Simulation summary

## amorphous SiBCN network in which 8% of the atoms are hydrogen (simulation cell Si28B24N54C8H10), reaction B-C + HF → B-F + H-C of one molecule with one B-C bond, at one 1.64 Å bond picked for a low product, with the attacked B bonded to 1 N and 2 C, and the leaving C to 2 B and 2 Si at angles of 91°, 117° and 121° to the bond
r²SCAN+rVV10 results
remark: this method missed its lab check on reaction energies; the glass is a bond-switching model; this glass's gap and easiest reactions may be those of defects; the molecule splits at another bond first
free energy of reaction (each gas at 1 bar, 25 °C): -1.85 eV
free energy of reaction (each gas at 1 bar, 400 °C): -1.27 eV
free energy of reaction (each gas at 1 bar, 900 °C): -0.51 eV

## one added water molecule (whole or as two hydroxyls) in amorphous In-Zn oxide (In:Zn = 5:1), at a site beside a void where it rests at charge 0 as two hydroxyls, with O bonded to Zn at 2.01 Å, Zn at 2.06 Å, In at 2.16 Å, and O bonded to In at 2.25 Å, In at 2.27 Å, In at 2.28 Å
HSE06 (relaxed in HSE06) results
remark: a learned potential made the glass; not checked against measurements, and a related check on crystals missed; one site in one model; includes a lasting rearrangement of the glass
energy as two hydroxyls less that as the whole molecule: -0.56 eV

## monoclinic zirconia, Si(O), 4e site, 3 Zr + 1 O neighbors, mean distance 2.21 Å
DD-RSH-CAM results
distance from the Si atom to its nearest neighbour, O (charge 0): 1.73 Å
displacement of the Si atom from the lattice site (charge 0): 1.32 Å
distance from the Si atom to its nearest neighbour, Zr (charge -2): 2.47 Å
displacement of the Si atom from the lattice site (charge -2): 1.18 Å
distance from the Si atom to its nearest neighbour, Zr (charge -3): 2.46 Å
displacement of the Si atom from the lattice site (charge -3): 1.28 Å

## nickel [#225], solute element Ag at the (111)-oriented free surface, Ag adsorbed at a terrace fcc site, one atom every 7.3 Å along the step direction, unreconstructed stepped (332) surface with 11.3 Å wide terraces separated by close-packed, {111}-microfaceted B steps
RPBE on rescaled PBEsol geometries results
magnetic moment of Ag: 0.0 μB

## gas-phase ion-pair dissociation e⁻ + InO(OH) → In(OH)⁺ + O⁻ + e⁻
CCSD(T)//ωB97X-D3(BJ) results
remark: not checked against measurements
thermochemical threshold energy at 0 K: 10.17 eV

## gas-phase dissociative electron attachment e⁻ + SiF2(NEtMe) → SiF(NEtMe)⁻ + F
r²SCAN-D4//ωB97X-D3(BJ) results
remark: not checked against measurements
thermochemical threshold energy at 0 K: 4.83 eV

## gaseous BFBr2⁻, doublet, anion of: dibromofluoroborane
ωB97X-D3(BJ) results
harmonic wavenumber (mode 1 of 6 in ascending order): 132 cm-1
harmonic wavenumber (mode 2 of 6 in ascending order): 243 cm-1
harmonic wavenumber (mode 3 of 6 in ascending order): 304 cm-1
harmonic wavenumber (mode 4 of 6 in ascending order): 499 cm-1
harmonic wavenumber (mode 5 of 6 in ascending order): 574 cm-1
harmonic wavenumber (mode 6 of 6 in ascending order): 1089 cm-1

## gas-phase reaction NBr2 → NBr + Br
PBE0-D3(BJ) results
remark: not checked against measurements
bond dissociation enthalpy at 298 K: 157.7 kJ/mol
reaction entropy at 298 K and 1 bar: 116 J/(mol K)

## amorphous HfO2 with 6.7×10¹⁴ OH/cm², reaction O-H* + Hf(MeCp)2Me(OMe) → O-Hf(MeCp)2Me* + MeOH (Hf(MeCp)2Me(OMe) = methoxo(methyl)bis(methylcyclopentadienyl)hafnium) at a full inhibitor layer of trimethoxy(propyl)silane (bound by Si(nPr)(OMe)3 + H* → SiC5H13O2* + CH4O; 2.5 per nm²), less one molecule per cell,, 1.19 nm² slab cell, gas phase at 10 Pa
transition-state theory on ωB97M-V//r²SCAN+rVV10 results
remark: not checked against measurements; from a constrained structure, not a true saddle; one patch of a glass that a learned potential made; the products lie above the transition state; with estimated vibrations
Arrhenius activation energy of the reaction from the adsorbed state (250 °C): 1.59 eV
log10 of the rate constant of the reaction from the adsorbed state in s⁻¹ (250 °C): -4.5
log10 of the reaction probability per collision (250 °C): -12.5

## a-SiO2 surface at a coverage of 4.1 OH/nm², band of the rock of CH2 bonded to C and N (mixed with the rock of CH3 bonded to C; the lower in wavenumber of 2 such; 3 modes per cell) at the reacting site after the step O-H* + Hf(NEtMe)4 → O-Hf(NEtMe)3* + HNEtMe, slab model with a cell area of 1.5 nm²
r²SCAN+rVV10 results
remark: one small patch, and a learned potential made the glass; the product may have lower forms
share of the named motion in the band: 45 %

## Zn-substituted wurtzite BeO (50% cation-site substitution), fully relaxed, single Be24Zn24O48 SQS
GGA-PBEsol results
remark: not checked against measurements
electromechanical coupling kt²: 4.5 %

## the reaction SiH2Cl2* → SiH2Cl* + Cl* on Si-terminated Mo5Si3(110)
r²SCAN+rVV10//rev-vdW-DF2 results
remark: not checked against measurements
reaction energy (each species adsorbed separately): -0.88 eV

## non-crystalline In–Ga–Zn oxide with [In]:[Ga]:[Zn] = 2:1:2, O atom (bonded to 3 In and 1 Ga; to 2 In and 1 Ga without the defect; 3.31 Å from the defect) at an O vacancy holding two H (charge 0; as two H on metals; the missing O was bonded to 2 In, 1 Ga and 1 Zn; nearest metals Zn at 1.9 Å, In at 2.2 Å, Ga at 2.3 Å, In at 2.6 Å and Zn at 3.1 Å)
HSE06 on r²SCAN geometries results
remark: such values missed their lab check; a learned potential made the glass; includes a lasting rearrangement of the glass
quadrupole coupling C_Q of ¹⁷O: 4.70 MHz

## polar orthorhombic (Pca21) HfO2 with Zr on 25% of the cation sites, with the dopants filling adjacent cation planes in turn, normal to the polar phase's a axis, stress-free, Hf24Zr8O64 cell
r²SCAN+rVV10 results
effective coordination number of Zr: 6.8
mean bond length of Zr: 2.145 Å
effective coordination number of Hf: 6.8
mean bond length of Hf: 2.133 Å
effective coordination number of O: 3.4
mean bond length of O: 2.134 Å

## gas-phase dissociation InMe(Me-amd) → InMe + Me-amd, Me-amd: N,N'-dimethylacetamidinato
B2GP-PLYP-D3(BJ)//ωB97X-D3(BJ) results
remark: not checked against measurements
bond dissociation energy at 0 K: 2.05 eV

## aqueous Ge-Si scission with HCl as the etching species (Ge(SiH3)(OH)2-SiH3 cluster for SiGe), direct mechanism with no adduct intermediate, 3 additional explicit waters, preformed etchant complex at 1 mol/L
ωB97M-V/SMD//B3LYP-D4 results
remark: this method missed its lab check; in ωB97M-V/SMD it lies below a neighboring minimum, so is no barrier from that side
Gibbs energy of the second transition state relative to the separated reactants (2 H transfers, 25 °C): 132.4 kJ/mol

## missing O atom near the interface of amorphous SiO2 with amorphous InGaZnO4, atomistic model 2, 2-coordinated site (all Si) in amorphous SiO2, 4.4 Å away from interface 1
r²SCAN results
remark: one site in one model; a metastable level in HSE06; a nearby site is lower; a lower state of another sort isn't counted; not converged with the cell's size; the same calculation in HSE06 missed its lab check
transition level above valence band of amorphous InGaZnO4 (+2/+1): 1.50 eV

## an isolated pair of neutral Li and Mo atoms, lowest electronic state found, spin-unrestricted
scalar-relativistic PBE0 results
remark: unlike r2SCAN's
net number of unpaired spins (1.1 Å apart): 1

## Sr2SnO4 (Ruddlesden-Popper), fully relaxed, space group P42/ncm, axes of the ideal Ruddlesden-Popper cell with a ≤ b
r²SCAN+rVV10 results
remark: this method missed its lab check
soft-mode frequency along a: 142 cm-1
soft-mode frequency along b: 142 cm-1
soft-mode frequency along c: 186 cm-1
soft-mode share of the ionic permittivity along a: 0.31
soft-mode share of the ionic permittivity along b: 0.31
soft-mode share of the ionic permittivity along c: 0.43

## amorphous In-Ga oxide (In:Ga = 3:1), O atom (bonded to 4 In; 2.77 Å from the defect) at an O vacancy (charge 0; the missing O was bonded to 3 In; nearest metals In at 1.7 Å, In at 2.0 Å, In at 2.1 Å, In at 3.7 Å and In at 3.7 Å)
r²SCAN results
remark: not checked against measurements; a learned potential made the glass; the structure isn't a minimum in HSE06; it may ionize in a larger cell; with the core hole its sign may differ
initial-state O 1s binding-energy shift (relative to its element's mean in the defect-free film): 0.57 eV
initial-state O 1s binding-energy shift (relative to the same atom without the defect): 0.35 eV

## reaction Ir(MeCp)(cod)* → Ir(cyclo[CCH2CH2CHCHCH2CH2CH])(MeCp)* + H* on Ir(111) precovered with 5.6 NH per nm², 1.61 nm² cell, cod: 1,5-cyclooctadiene
rev-vdW-DF2 results
remark: this method missed its lab check on clean surfaces' barriers; the layer has a lower arrangement that the search missed; the search may have missed a lower arrangement of the layer; it binds differently on the clean surface; the clean surface's value is doubtful
energy of the transition state less that on the clean surface, both relative to the gas: 1.05 eV

## N DB with two Si back bonds near the Si2N2O/(001) Si interface, 0.9 Å into the amorphous Si2N2O from interface 1, total charge +1, reaction: N-H + H in a bond of the channel → bare N + H2
HSE results
remark: one path at one site in one model; a route with other bond changes is lower; an end point may not be fully relaxed; more than one step, with one saddle converged; the path dips below its start; not checked against measurements
forward barrier: 1.66 eV

## amorphous sp²-bonded BN, reaction B-N + NH3 → B-NH2 + H-N of one molecule with one B-N bond, at one 1.5 Å bond picked as typical, with the attacked B bonded to 3 N, and the leaving N to 3 B at angles of 114° and 115° to the bond
transition-state theory on r²SCAN+rVV10 results
remark: not checked against measurements; the glass is a bond-switching model; other bonds change too; may be several orders of magnitude too high; the highest of 2 saddles; no tunnelling or back reaction
log10 of the rate per bond in s⁻¹ (in equilibrium with the gas at 1 bar, 25 °C): -29.3

## hydrogen-terminated silicon (110) with one Si-H bond per top-layer atom, etch step (*Si)(*SiH)2SiH + NH3(g) → (*SiH)2SiH(NH2) + *SiH (NH3 breaking the Si-Si back bond), lateral cell size: 1.25 nm²
r²SCAN+rVV10 results
remark: its k-points omit Γ, so the gap may be too wide
highest occupied level of the slab (before the step, relative to vacuum): -5.31 eV
lowest unoccupied level of the slab (before the step, relative to vacuum): -3.23 eV